Relaxed structures from a DFT study of a free-standing (-111) film of 6 cation layers cut from monoclinic (P21/c) ZrO2; with 2 H2O taken up on each face, doped with 2 Gd for Zr and 1 O vacancy per 44 Å² cell

They can include metastable forms, forms that only their symmetry keeps from distorting, and reference structures, such as a clean host or a free molecule. Many lattices were held, and may come from another functional. Learned potentials proposed many of the starting structures, and made any amorphous part.

A film (2 Gd, 8 H, 51 O and 22 Zr atoms), relaxed in r2SCAN+rVV10:
83
Lattice="6.7597 0 0 3.2553 6.5656 0 0 0 35.1" pbc="T T F"
H 1.525 0.856 6.983
H 4.987 0.216 7.119
H 3.786 1.222 7.181
O 4.794 1.159 7.217
O 2.187 1.288 7.531
H 8.46 3.446 7.773
O 8.505 4.318 8.204
O 5.542 3.614 8.773
O 0.135 0.065 8.919
Zr 3.615 4.509 9.317
Zr 5.383 1.571 9.416
O 3.413 2.465 9.486
O 7.252 6.514 9.546
Zr 2.043 0.899 9.595
Zr 7.047 4.52 9.889
O 7.345 2.321 10.204
O 5.126 5.464 10.476
O 9.041 4.659 10.803
O 5.175 1.821 11.458
O 2.328 1.138 11.855
O 6.864 4.27 12.029
Zr 7.112 2.041 12.36
O 0.156 0.009 12.58
Zr 5.363 5.691 12.656
Zr 8.847 5.009 12.823
O 4.054 4.097 12.879
Zr 3.854 2.069 13.043
O 7.341 6.417 13.403
O 1.859 3 13.585
O 5.806 2.215 13.949
O 5.159 6.06 14.668
O 9.103 5.273 15.032
O 3.619 1.843 15.203
Zr 7.113 6.195 15.561
O 6.912 4.157 15.693
Zr 2.113 3.253 15.805
Zr 5.603 2.588 15.96
O 7.559 1.687 16.081
Zr 3.848 6.218 16.244
O 4.098 3.999 16.559
O 5.367 0.577 16.761
O 5.809 6.345 17.15
O 1.906 3.654 17.807
O 5.851 2.857 18.193
O 3.617 5.992 18.392
Zr 3.87 3.779 18.707
O 3.662 1.744 18.876
Zr 5.62 0.842 18.986
Zr 2.347 0.181 19.159
O 7.562 5.841 19.269
Zr 7.361 3.799 19.397
O 0.837 1.587 19.737
O 5.373 4.723 19.93
O 2.558 3.936 20.282
O 5.422 1.205 21.004
O 2.587 0.453 21.392
O 7.132 3.564 21.553
Zr 7.346 1.362 21.919
Zr 5.625 4.983 22.138
O 3.681 5.885 22.081
Zr 2.359 4.323 22.287
O 4.294 3.405 22.385
Zr 4.143 1.378 22.608
O 7.586 5.733 22.854
O 2.111 2.308 23.139
O 6.086 1.53 23.524
O 5.501 5.113 24.207
O 2.503 4.616 24.447
O 3.812 1.05 24.729
Zr 7.384 5.47 24.987
Zr 2.295 2.519 25.253
Gd 5.766 1.964 25.741
O 7.29 3.571 25.678
Gd 4.093 5.408 25.863
O 1.127 1.063 25.965
O 3.826 3.198 26.408
O 8.765 6.304 26.563
O 6.173 5.636 26.91
H 6.017 6.551 27.181
H 8.218 6.126 27.339
H 6.326 3.683 27.933
H 4.929 3.083 28.001
O 5.868 2.845 28.117

A film (2 Gd, 8 H, 51 O and 22 Zr atoms), relaxed in r2SCAN+rVV10:
83
Lattice="6.7597 0 0 3.2553 6.5656 0 0 0 35.6" pbc="T T F"
H 1.513 0.817 7.004
H 4.977 0.18 7.144
O 4.782 1.123 7.242
H 3.775 1.184 7.204
O 2.175 1.248 7.553
H 8.446 3.418 7.795
O 8.491 4.289 8.227
O 5.529 3.583 8.795
O 0.122 0.032 8.943
Zr 3.602 4.477 9.34
Zr 5.368 1.54 9.44
O 3.399 2.432 9.504
Zr 2.029 0.865 9.617
O 7.24 6.481 9.574
Zr 7.034 4.487 9.913
O 7.332 2.289 10.225
O 5.113 5.43 10.5
O 9.03 4.62 10.827
O 5.161 1.799 11.48
O 2.314 1.109 11.876
O 6.85 4.239 12.053
Zr 7.1 2.011 12.381
O 3.397 6.543 12.591
Zr 5.349 5.661 12.677
Zr 8.834 4.981 12.846
O 4.044 4.069 12.914
Zr 3.84 2.038 13.066
O 7.326 6.389 13.421
O 1.846 2.97 13.606
O 5.795 2.172 13.972
O 5.143 6.052 14.687
O 9.087 5.252 15.051
O 3.603 1.816 15.227
Zr 7.097 6.169 15.58
O 6.893 4.129 15.687
Zr 2.096 3.23 15.825
Zr 5.585 2.566 15.977
O 7.547 1.666 16.124
Zr 3.833 6.193 16.262
O 4.079 3.977 16.571
O 5.352 0.553 16.78
O 5.798 6.292 17.175
O 1.88 3.675 17.82
O 5.83 2.847 18.203
O 3.597 5.976 18.411
Zr 3.852 3.764 18.723
O 3.637 1.721 18.847
Zr 5.599 0.829 18.989
Zr 2.325 0.164 19.179
O 7.555 5.834 19.332
Zr 7.33 3.787 19.412
O 0.813 1.579 19.742
O 5.352 4.709 19.943
O 2.543 3.861 20.301
O 5.387 1.279 21.001
O 2.571 0.46 21.401
O 7.098 3.586 21.574
Zr 7.315 1.372 21.923
O 3.644 5.888 21.979
Zr 5.599 5.005 22.195
Zr 2.326 4.352 22.272
O 4.29 3.431 22.502
Zr 4.108 1.384 22.59
O 7.585 5.754 22.881
O 2.08 2.328 23.101
O 6.079 1.458 23.548
O 5.431 5.397 24.216
O 2.532 4.61 24.425
O 3.713 1.125 24.71
Zr 7.427 5.533 25.047
Zr 2.323 2.643 25.173
O 7.235 3.527 25.418
Gd 5.619 1.997 25.716
Gd 4.031 5.488 25.892
O 8.772 6.427 26.322
O 1.262 1.215 26.42
O 3.825 3.293 26.352
O 6.148 5.423 26.94
H 1.016 1.602 27.272
H 6.435 6.153 27.496
H 6.356 3.916 27.643
O 6.313 2.965 27.973
H 5.58 2.956 28.596

A film (2 Gd, 8 H, 51 O and 22 Zr atoms), relaxed in r2SCAN+rVV10:
83
Lattice="6.7597 0 0 3.2553 6.5656 0 0 0 35.2" pbc="T T F"
H 1.535 0.806 7.021
H 5.001 0.171 7.166
H 3.799 1.175 7.22
O 4.806 1.115 7.259
O 2.197 1.237 7.569
H 1.705 3.42 7.81
O 8.513 4.289 8.244
O 5.551 3.58 8.816
O 0.142 0.029 8.964
Zr 3.623 4.474 9.359
Zr 5.392 1.536 9.458
O 3.42 2.429 9.519
Zr 2.052 0.863 9.634
O 7.262 6.479 9.596
Zr 7.055 4.485 9.934
O 7.354 2.286 10.244
O 5.134 5.428 10.519
O 2.291 4.615 10.846
O 5.181 1.798 11.497
O 2.334 1.108 11.894
O 6.871 4.237 12.073
Zr 7.121 2.008 12.401
O 3.416 6.541 12.609
Zr 5.368 5.659 12.695
O 4.063 4.067 12.932
Zr 8.852 4.979 12.865
Zr 3.86 2.037 13.082
O 7.346 6.387 13.438
O 1.866 2.968 13.626
O 5.815 2.168 13.991
O 5.162 6.051 14.705
O 9.107 5.25 15.069
O 3.624 1.814 15.245
Zr 7.117 6.168 15.597
O 6.915 4.126 15.701
Zr 2.116 3.227 15.845
Zr 5.606 2.566 15.996
O 7.569 1.663 16.148
Zr 3.853 6.188 16.28
O 4.099 3.974 16.589
O 5.373 0.551 16.797
O 5.82 6.283 17.192
O 1.901 3.68 17.841
O 5.852 2.849 18.221
O 3.618 5.972 18.43
Zr 3.872 3.761 18.745
O 3.656 1.717 18.849
Zr 5.619 0.829 19.001
Zr 2.347 0.163 19.192
Zr 7.355 3.788 19.433
O 7.58 5.834 19.354
O 0.832 1.577 19.752
O 5.376 4.708 19.958
O 2.567 3.844 20.33
O 5.4 1.302 21.008
O 2.597 0.463 21.409
O 7.123 3.592 21.598
Zr 7.332 1.362 21.92
O 3.658 5.883 21.962
Zr 5.625 5.014 22.202
Zr 2.354 4.353 22.306
O 4.315 3.441 22.53
Zr 4.135 1.4 22.609
O 7.624 5.769 22.9
O 2.082 2.311 23.109
O 6.098 1.428 23.548
O 5.436 5.497 24.189
O 2.57 4.575 24.479
O 3.765 1.205 24.746
Zr 7.433 5.562 25.042
Zr 2.2 2.558 25.16
O 7.157 3.584 25.305
Gd 5.701 1.966 25.738
Gd 4.04 5.631 25.864
O 1.125 1.246 26.174
O 8.735 6.405 26.36
O 3.73 3.318 26.577
O 6.113 5.452 26.935
H 3.808 3.094 27.51
H 6.426 6.151 27.517
H 6.222 3.98 27.67
O 6.105 3.03 27.986
H 6.99 2.702 28.179

A film (2 Gd, 8 H, 51 O and 22 Zr atoms), relaxed in r2SCAN+rVV10:
83
Lattice="6.7597 0 0 3.2553 6.5656 0 0 0 35.2" pbc="T T F"
H 1.53 1.048 7.018
H 4.978 0.353 7.124
O 4.804 1.298 7.236
H 3.799 1.378 7.209
O 2.193 1.469 7.573
H 1.741 3.51 7.822
O 8.534 4.392 8.239
O 5.561 3.702 8.808
O 0.162 0.171 8.937
Zr 5.407 1.664 9.446
Zr 3.634 4.608 9.352
O 4.001 0.046 9.523
Zr 2.066 0.998 9.626
O 3.438 2.571 9.57
Zr 7.067 4.622 9.914
O 7.366 2.418 10.249
O 5.146 5.566 10.502
O 9.046 4.818 10.819
O 5.207 1.837 11.493
O 2.345 1.207 11.894
O 6.886 4.361 12.05
Zr 7.129 2.123 12.394
O 0.186 0.104 12.707
Zr 5.383 5.767 12.696
O 4.053 4.17 12.813
Zr 8.868 5.09 12.849
Zr 3.881 2.154 13.066
O 7.363 6.488 13.461
O 1.88 3.086 13.606
O 5.808 2.408 13.96
O 5.204 5.969 14.726
O 9.117 5.295 15.075
O 3.652 1.893 15.213
Zr 7.134 6.232 15.607
Zr 2.139 3.277 15.824
O 7.544 1.701 15.924
O 6.96 4.216 15.939
Zr 5.628 2.611 16.006
Zr 3.867 6.264 16.281
O 4.116 4.028 16.629
O 5.39 0.612 16.813
O 2.55 0.036 17.154
O 1.989 3.323 17.86
O 5.85 2.773 18.253
O 3.656 5.998 18.404
Zr 3.881 3.731 18.762
Zr 5.663 0.766 19.131
O 7.533 5.796 19.083
Zr 2.363 0.199 19.184
O 3.793 1.733 19.361
Zr 7.411 3.761 19.385
O 0.805 1.591 19.855
O 5.403 4.743 19.916
O 2.539 4.098 20.208
O 5.715 0.396 21.27
O 2.429 0.321 21.371
O 7.116 3.537 21.523
Zr 7.449 1.405 22.078
Zr 5.628 4.899 22.054
O 4.281 3.53 22.238
Gd 2.3 4.588 22.359
Gd 4.072 1.364 22.682
O 2.1 2.38 23.25
O 4.174 6.034 23.261
O 7.076 5.588 23.394
O 6.097 1.775 23.605
O 2.387 4.664 24.645
O 3.893 1.162 25.048
Zr 4.017 5.747 25.321
Zr 2.461 2.708 25.423
Zr 7.492 5.653 25.424
O 4.506 3.67 25.478
O 1.12 1.179 25.601
Zr 5.902 2.083 25.605
O 7.256 3.626 25.899
O 9.095 6.52 26.315
O 5.745 5.697 26.657
H 5.734 4.796 27.015
O 2.834 2.852 27.482
O 5.23 2.222 27.794
H 4.219 2.486 27.794
H 2.152 2.582 28.101
H 5.288 1.342 28.182

A film (2 Gd, 8 H, 51 O and 22 Zr atoms), relaxed in r2SCAN+rVV10:
83
Lattice="6.7597 0 0 3.2553 6.5656 0 0 0 35.1" pbc="T T F"
H 1.55 0.965 7.002
H 4.998 0.273 7.103
O 4.824 1.218 7.218
H 3.819 1.297 7.192
O 2.213 1.387 7.557
H 1.763 3.422 7.805
O 8.554 4.304 8.221
O 5.582 3.617 8.79
O 0.184 0.085 8.916
Zr 3.656 4.522 9.331
Zr 5.427 1.578 9.429
O 7.278 6.525 9.504
Zr 2.086 0.913 9.61
O 3.459 2.486 9.553
Zr 7.088 4.536 9.895
O 7.387 2.332 10.232
O 5.166 5.481 10.483
O 9.067 4.734 10.8
O 5.228 1.751 11.476
O 2.366 1.121 11.877
O 6.906 4.276 12.031
Zr 7.151 2.038 12.379
O 0.207 0.019 12.691
Zr 5.403 5.68 12.678
O 4.073 4.085 12.794
Zr 8.889 5.005 12.83
Zr 3.901 2.07 13.049
O 7.385 6.403 13.444
O 1.901 3.001 13.589
O 5.828 2.325 13.943
O 5.227 5.881 14.708
O 9.139 5.209 15.059
O 3.673 1.808 15.196
Zr 7.157 6.147 15.589
Zr 2.161 3.192 15.811
O 0.806 1.615 15.905
O 6.983 4.13 15.925
Zr 5.65 2.526 15.989
Zr 3.891 6.179 16.263
O 4.139 3.942 16.616
O 5.413 0.527 16.796
O 5.829 6.518 17.136
O 2.013 3.234 17.846
O 5.875 2.687 18.237
O 3.681 5.917 18.388
Zr 3.907 3.646 18.748
Zr 5.687 0.682 19.115
O 7.557 5.714 19.062
Zr 2.388 0.115 19.168
O 3.817 1.649 19.344
Zr 7.434 3.68 19.369
O 0.829 1.507 19.846
O 5.429 4.66 19.898
O 2.561 4.023 20.188
O 5.736 0.312 21.259
O 2.461 0.231 21.359
O 7.144 3.46 21.506
Zr 5.647 4.808 22.042
Zr 0.715 1.321 22.06
O 4.294 3.442 22.197
Gd 2.321 4.507 22.34
Gd 4.106 1.277 22.673
O 2.133 2.29 23.235
O 4.17 5.947 23.223
O 7.074 5.494 23.413
O 6.13 1.737 23.578
O 2.402 4.57 24.627
O 3.947 1.092 25.038
Zr 4.038 5.648 25.28
Zr 2.499 2.616 25.388
O 4.567 3.624 25.397
Zr 7.509 5.542 25.44
O 1.135 1.095 25.532
Zr 5.942 1.995 25.591
O 7.318 3.535 25.943
O 9.118 6.441 26.279
O 5.759 5.729 26.67
H 2.469 0.075 27.007
O 2.896 2.419 27.44
H 4.407 2.421 27.837
O 5.424 2.434 27.802
H 5.651 3.374 27.851
H 2.199 2.456 28.098

A film (2 Gd, 8 H, 51 O and 22 Zr atoms), relaxed in r2SCAN+rVV10:
83
Lattice="6.7597 0 0 3.2553 6.5656 0 0 0 35.1" pbc="T T F"
H 1.518 0.986 7
H 4.969 0.297 7.109
O 4.791 1.242 7.218
H 3.786 1.319 7.19
O 2.181 1.41 7.553
H 1.724 3.461 7.8
O 8.517 4.342 8.219
O 5.546 3.651 8.788
O 0.148 0.119 8.917
Zr 3.62 4.557 9.33
Zr 5.39 1.613 9.427
O 3.423 2.519 9.546
O 7.243 6.559 9.509
Zr 2.05 0.947 9.608
Zr 7.052 4.569 9.894
O 7.352 2.367 10.229
O 5.131 5.514 10.483
O 9.034 4.762 10.8
O 5.193 1.793 11.475
O 2.333 1.159 11.875
O 6.873 4.312 12.031
Zr 7.117 2.076 12.377
O 0.174 0.056 12.684
Zr 5.371 5.718 12.676
O 4.042 4.122 12.799
Zr 8.858 5.041 12.829
Zr 3.867 2.105 13.05
O 7.352 6.44 13.442
O 1.868 3.038 13.589
O 5.796 2.356 13.944
O 5.193 5.925 14.707
O 9.107 5.249 15.058
O 3.64 1.848 15.197
Zr 7.124 6.187 15.588
Zr 2.129 3.233 15.811
O 7.534 1.657 15.909
O 6.95 4.171 15.92
Zr 5.618 2.566 15.989
Zr 3.858 6.221 16.263
O 4.107 3.983 16.615
O 5.38 0.567 16.795
O 5.797 6.556 17.137
O 1.979 3.277 17.846
O 5.843 2.725 18.238
O 3.649 5.956 18.388
Zr 3.874 3.685 18.748
Zr 5.654 0.719 19.116
O 7.525 5.752 19.064
Zr 2.356 0.154 19.168
O 3.784 1.687 19.342
Zr 7.402 3.718 19.37
O 0.798 1.545 19.846
O 5.397 4.697 19.899
O 2.529 4.061 20.189
O 5.705 0.35 21.26
O 2.43 0.269 21.36
O 7.113 3.497 21.507
Zr 5.617 4.845 22.043
Zr 0.684 1.357 22.061
O 4.265 3.478 22.197
Gd 2.292 4.541 22.341
Gd 4.076 1.313 22.676
O 2.103 2.327 23.237
O 4.14 5.982 23.224
O 7.043 5.53 23.415
O 6.1 1.772 23.581
O 2.373 4.605 24.629
O 3.917 1.127 25.041
Zr 4.01 5.683 25.281
Zr 2.469 2.652 25.39
O 4.537 3.658 25.397
Zr 7.48 5.577 25.442
O 1.106 1.13 25.535
Zr 5.912 2.029 25.593
O 7.288 3.569 25.943
O 9.088 6.475 26.282
O 5.73 5.763 26.672
H 2.439 0.109 27.009
O 2.867 2.459 27.442
H 4.376 2.458 27.838
O 5.394 2.47 27.804
H 5.623 3.409 27.853
H 2.17 2.495 28.1

A film (2 Gd, 8 H, 51 O and 22 Zr atoms), relaxed in r2SCAN+rVV10:
83
Lattice="6.7597 0 0 3.2553 6.5656 0 0 0 35.1" pbc="T T F"
H 1.507 1.027 7
H 4.954 0.324 7.102
O 4.783 1.269 7.214
H 3.778 1.352 7.188
O 2.17 1.448 7.555
H 1.723 3.474 7.804
O 8.514 4.357 8.22
O 5.541 3.669 8.786
O 0.144 0.139 8.915
Zr 3.616 4.576 9.329
Zr 5.386 1.631 9.426
O 3.981 0.013 9.499
Zr 2.046 0.967 9.607
O 3.419 2.54 9.553
Zr 7.048 4.589 9.892
O 7.347 2.386 10.23
O 5.127 5.534 10.481
O 9.027 4.789 10.798
O 5.188 1.803 11.473
O 2.327 1.174 11.874
O 6.867 4.328 12.029
Zr 7.111 2.09 12.375
O 0.169 0.072 12.689
Zr 5.365 5.733 12.675
O 4.035 4.137 12.792
Zr 8.851 5.058 12.827
Zr 3.862 2.121 13.047
O 7.346 6.455 13.441
O 1.862 3.053 13.586
O 5.79 2.376 13.941
O 5.189 5.933 14.706
O 9.1 5.262 15.056
O 3.635 1.86 15.194
Zr 7.119 6.199 15.588
Zr 2.123 3.245 15.806
O 7.528 1.668 15.903
O 6.945 4.183 15.922
Zr 5.612 2.579 15.987
Zr 3.852 6.232 16.26
O 4.101 3.995 16.61
O 5.374 0.58 16.794
O 2.535 0.004 17.135
O 1.975 3.286 17.841
O 5.837 2.739 18.233
O 3.642 5.966 18.383
Zr 3.869 3.696 18.743
Zr 5.648 0.731 19.109
O 7.518 5.762 19.061
Zr 2.347 0.166 19.166
O 3.779 1.699 19.34
Zr 7.397 3.729 19.364
O 0.79 1.556 19.839
O 5.388 4.71 19.897
O 2.526 4.066 20.185
O 5.7 0.359 21.254
O 2.421 0.286 21.353
O 7.106 3.508 21.502
Zr 5.615 4.863 22.037
Zr 7.435 1.37 22.06
O 4.263 3.497 22.215
Gd 2.287 4.562 22.333
Gd 4.067 1.327 22.668
O 2.091 2.341 23.231
O 4.152 6.004 23.232
O 7.052 5.552 23.392
O 6.088 1.764 23.583
O 2.382 4.623 24.611
O 3.902 1.149 25.034
Zr 4.006 5.704 25.291
Zr 2.456 2.676 25.378
Zr 7.477 5.594 25.423
O 4.523 3.672 25.454
O 1.087 1.158 25.562
Zr 5.893 2.072 25.594
O 7.269 3.598 25.895
O 9.084 6.464 26.296
O 5.742 5.817 26.641
H 2.429 0.174 26.94
O 2.801 2.572 27.447
O 5.251 2.109 27.792
H 4.256 2.362 27.817
H 5.303 1.197 28.1
H 2.09 2.651 28.086

A film (2 Gd, 8 H, 51 O and 22 Zr atoms), relaxed in r2SCAN+rVV10:
83
Lattice="6.7597 0 0 3.2553 6.5656 0 0 0 34.9" pbc="T T F"
H 1.685 0.751 6.996
H 5.152 0.138 7.152
H 3.941 1.133 7.2
O 4.949 1.08 7.242
O 2.346 1.185 7.543
H 1.839 3.41 7.782
O 8.65 4.275 8.222
O 5.69 3.56 8.794
O 0.281 0.007 8.945
Zr 3.763 4.452 9.339
Zr 5.531 1.514 9.435
O 3.557 2.406 9.487
Zr 2.191 0.84 9.611
O 7.403 6.458 9.585
Zr 7.193 4.463 9.914
O 7.494 2.265 10.219
O 5.273 5.406 10.498
O 2.432 4.586 10.827
O 5.321 1.784 11.475
O 2.474 1.091 11.873
O 7.01 4.216 12.052
Zr 7.262 1.991 12.377
O 3.555 6.521 12.58
Zr 5.507 5.641 12.677
Zr 8.992 4.963 12.844
O 4.204 4.048 12.92
Zr 4.002 2.015 13.061
O 7.484 6.367 13.416
O 2.007 2.95 13.608
O 5.958 2.141 13.968
O 5.3 6.041 14.685
O 9.243 5.238 15.048
O 3.764 1.792 15.221
Zr 7.251 6.15 15.584
O 7.056 4.105 15.679
Zr 2.26 3.21 15.811
Zr 5.744 2.544 15.973
O 0.955 1.651 16.136
Zr 3.991 6.174 16.266
O 4.237 3.959 16.55
O 5.509 0.533 16.787
O 5.958 6.253 17.18
O 2.053 3.687 17.822
O 5.985 2.829 18.181
O 3.742 5.964 18.409
Zr 4.019 3.745 18.715
O 3.781 1.696 18.794
Zr 5.746 0.818 18.999
Zr 2.457 0.166 19.184
Zr 7.495 3.758 19.36
O 7.739 5.82 19.398
O 0.927 1.572 19.722
O 5.518 4.69 19.848
O 2.844 3.836 20.399
O 5.396 1.371 21.03
O 2.674 0.434 21.38
O 7.331 3.652 21.461
Gd 7.446 1.463 22.08
Gd 5.659 4.862 22.173
O 3.647 5.836 22.157
Zr 2.274 4.48 22.28
Zr 4.122 1.264 22.563
O 7.643 5.837 23.04
O 2.581 2.592 23.054
O 5.674 2.469 23.42
O 5.497 5.389 24.306
O 2.556 4.673 24.537
O 3.881 1.167 24.803
O 0.924 1.141 24.919
Zr 7.415 5.621 25.216
Zr 2.421 2.667 25.298
Zr 5.775 2.082 25.481
O 7.273 3.618 25.597
Zr 4.089 5.659 25.626
O 4.253 3.497 26.069
O 5.737 0.049 26.211
O 5.88 5.903 26.823
H 2.616 0.243 27.212
O 2.196 1.995 27.307
O 6.339 2.354 27.744
H 7.332 2.221 27.752
H 2.854 2.363 27.904
H 6.224 3.308 27.859

A film (2 Gd, 8 H, 51 O and 22 Zr atoms), relaxed in r2SCAN+rVV10:
83
Lattice="6.7597 0 0 3.2553 6.5656 0 0 0 35.1" pbc="T T F"
H 1.538 1.037 7.013
H 4.949 0.303 7.058
O 4.795 1.248 7.193
H 3.787 1.342 7.188
O 2.198 1.454 7.575
H 1.775 3.384 7.823
O 8.555 4.276 8.226
O 5.561 3.609 8.782
O 0.188 0.083 8.897
Zr 3.644 4.519 9.336
Zr 5.419 1.564 9.4
O 7.245 6.518 9.432
Zr 2.081 0.906 9.621
O 3.457 2.486 9.612
Zr 7.07 4.538 9.881
O 7.367 2.33 10.219
O 5.154 5.477 10.499
O 9.038 4.803 10.779
O 5.234 1.599 11.456
O 2.344 1.092 11.892
O 6.893 4.261 12.008
Zr 7.124 2.014 12.352
O 4.025 4.039 12.72
Zr 5.382 5.625 12.727
Zr 8.863 5.028 12.811
O 3.494 6.564 12.801
Zr 3.926 2.02 13.028
O 7.306 6.358 13.483
O 1.863 3.022 13.587
O 5.827 2.345 13.86
O 5.252 5.488 14.841
O 9.101 5.229 14.982
O 3.604 1.751 15.155
Zr 2.129 3.164 15.65
Zr 7.154 6.125 15.685
O 0.869 1.598 15.997
Gd 5.578 2.695 16.057
Zr 3.82 6.165 16.318
O 7.317 4.188 16.529
O 5.374 0.507 16.831
O 3.661 3.943 16.85
O 5.739 6.32 17.211
O 5.692 2.809 18.345
O 3.575 6.001 18.468
O 3.429 1.873 18.863
Zr 3.949 3.857 18.94
Zr 5.566 0.86 19.084
Zr 2.297 0.252 19.244
O 7.495 5.995 19.343
Gd 7.3 3.831 19.455
O 0.767 1.543 19.869
O 5.332 4.813 20.084
O 2.58 4.016 20.366
O 5.335 1.339 21.086
O 2.562 0.497 21.482
O 7.11 3.642 21.721
Zr 7.314 1.427 22.025
O 3.61 5.967 22.192
Zr 5.599 5.059 22.27
Zr 2.312 4.368 22.42
O 4.263 3.496 22.507
Zr 4.059 1.456 22.703
O 7.574 5.808 23.044
O 2.097 2.347 23.215
O 5.996 1.656 23.609
O 5.391 5.421 24.276
O 2.544 4.603 24.587
O 3.831 1.179 24.877
Zr 7.386 5.551 25.183
Zr 2.372 2.601 25.473
O 7.174 3.553 25.508
O 1.001 1.037 25.593
Zr 5.791 1.931 25.649
Zr 4.053 5.558 25.76
O 4.279 3.44 26.148
O 8.89 6.448 26.302
O 5.924 5.744 26.871
H 2.718 0.046 27.307
O 2.219 2.238 27.539
O 6.374 2.355 27.845
H 7.382 2.298 27.885
H 6.174 3.297 27.939
H 2.881 2.671 28.087

A film (2 Gd, 8 H, 51 O and 22 Zr atoms), relaxed in r2SCAN+rVV10:
83
Lattice="6.7597 0 0 3.2553 6.5656 0 0 0 35" pbc="T T F"
H 4.99 0.304 7.035
H 1.62 1.103 7.004
O 4.861 1.252 7.176
H 3.856 1.367 7.182
O 2.275 1.504 7.583
H 1.872 3.335 7.859
O 8.64 4.234 8.257
O 5.622 3.576 8.786
O 0.274 0.057 8.887
Zr 5.506 1.53 9.387
Zr 3.713 4.487 9.373
O 7.302 6.49 9.384
Zr 2.152 0.875 9.617
O 3.533 2.466 9.698
Zr 7.143 4.509 9.883
O 7.445 2.313 10.218
O 5.235 5.443 10.499
O 9.093 4.862 10.804
O 5.348 1.499 11.427
O 2.351 1.013 11.856
O 6.97 4.211 12.018
Zr 7.201 1.968 12.381
O 4.082 4.041 12.637
Zr 5.477 5.579 12.728
Zr 8.91 4.969 12.842
Zr 3.96 2.022 12.913
O 3.606 6.517 13.154
O 7.401 6.441 13.377
O 1.973 2.972 13.529
O 5.834 2.319 13.788
O 5.618 5.178 14.787
O 3.685 1.8 15.084
O 8.748 5.041 15.105
Zr 7.195 6.372 15.595
Zr 2.284 3.143 15.841
O 0.911 1.785 15.932
Gd 5.665 2.762 15.947
Gd 3.867 6.163 16.137
O 3.988 3.953 16.698
O 5.385 0.638 16.781
O 5.922 6.314 17.141
O 8.477 3.747 17.738
O 5.813 2.923 18.301
O 3.632 6.049 18.447
O 3.598 1.801 18.822
Zr 3.836 3.848 18.789
Zr 5.609 0.894 18.996
Zr 2.324 0.237 19.177
O 7.542 5.914 19.346
Zr 7.314 3.866 19.432
O 0.82 1.651 19.776
O 5.342 4.785 19.972
O 2.509 3.953 20.314
O 5.374 1.315 21.013
O 2.564 0.5 21.384
O 7.096 3.646 21.601
Zr 7.327 1.431 21.928
O 3.615 5.964 22.078
Zr 5.591 5.058 22.162
Zr 2.312 4.373 22.334
O 4.266 3.496 22.415
Zr 4.074 1.46 22.609
O 7.572 5.802 22.95
O 2.097 2.354 23.123
O 6.007 1.663 23.518
O 5.388 5.429 24.177
O 2.547 4.608 24.499
O 3.835 1.185 24.777
Zr 7.386 5.555 25.087
Zr 2.376 2.605 25.383
O 7.178 3.558 25.413
O 1.006 1.043 25.506
Zr 5.795 1.936 25.558
Zr 4.057 5.564 25.665
O 4.284 3.443 26.054
O 8.891 6.455 26.204
O 5.929 5.747 26.778
H 2.723 0.049 27.214
O 2.225 2.245 27.45
H 7.386 2.304 27.796
O 6.378 2.36 27.756
H 6.178 3.303 27.849
H 2.887 2.678 27.996

A film (2 Gd, 8 H, 51 O and 22 Zr atoms), relaxed in r2SCAN+rVV10:
83
Lattice="6.7597 0 0 3.2553 6.5656 0 0 0 35.2" pbc="T T F"
H 1.613 0.912 6.995
H 5.076 0.265 7.111
O 4.884 1.208 7.211
H 3.877 1.271 7.181
O 2.279 1.343 7.538
H 1.801 3.487 7.763
O 8.607 4.361 8.188
O 5.638 3.669 8.761
O 0.239 0.11 8.913
Zr 3.722 4.558 9.288
Zr 5.479 1.617 9.414
O 3.512 2.516 9.486
O 7.343 6.558 9.531
Zr 2.14 0.951 9.603
Zr 7.142 4.566 9.878
O 7.44 2.37 10.199
O 5.22 5.51 10.491
O 2.383 4.711 10.77
O 5.265 1.839 11.443
O 2.428 1.179 11.874
O 6.96 4.324 12.016
Zr 7.191 2.091 12.377
O 0.281 0.044 12.625
Zr 5.454 5.745 12.664
O 4.16 4.146 12.84
Zr 8.96 5.016 12.772
Zr 3.958 2.138 13.059
O 7.452 6.453 13.361
O 1.943 3.067 13.596
O 5.89 2.247 13.905
O 5.33 6.011 14.815
O 9.238 5.329 14.929
O 3.64 1.847 15.206
Zr 7.357 6.27 15.409
Zr 2.177 3.289 15.935
O 7.129 4.347 15.905
Gd 5.668 2.704 16.088
O 1.025 1.645 16.202
Zr 3.834 6.233 16.217
O 4.004 4.11 16.709
O 5.444 0.495 16.756
O 1.925 3.596 17.997
O 4.078 6.136 18.297
O 5.8 2.966 18.414
Zr 3.846 3.848 18.89
O 7.224 5.819 18.874
Gd 5.627 0.778 19.135
O 3.577 1.844 19.184
Zr 2.33 0.281 19.575
Zr 7.299 3.877 19.554
O 0.836 1.678 20.074
O 5.304 4.789 20.236
O 2.471 4.448 20.383
O 5.364 1.094 21.339
O 2.568 0.423 21.64
O 7.138 3.65 21.735
Zr 7.269 1.409 22.187
O 4.204 3.437 22.445
Zr 5.583 4.978 22.405
Zr 2.311 4.37 22.501
O 3.657 5.959 22.495
Zr 4.074 1.42 22.863
O 7.558 5.739 23.21
O 2.087 2.344 23.325
O 5.963 1.82 23.761
O 5.409 5.212 24.438
O 2.536 4.525 24.721
O 3.827 1.107 25
Zr 7.377 5.465 25.337
O 0.978 0.952 25.614
Zr 2.354 2.53 25.598
Zr 5.775 1.871 25.817
O 7.201 3.484 25.776
Zr 4.046 5.483 25.884
O 4.249 3.354 26.321
O 8.887 6.392 26.436
O 5.896 5.724 26.996
H 2.661 0.05 27.399
O 2.235 1.994 27.646
H 7.406 2.104 28.029
O 6.398 2.194 28.022
H 2.896 2.413 28.205
H 6.239 3.139 28.156
